{"compound": "Y2GeBr2", "space_group": "R-3m", "method": "PET-OMat-S+D3(BJ) (machine-learned potential)", "ΔE_f [eV atom⁻¹]": -1.67}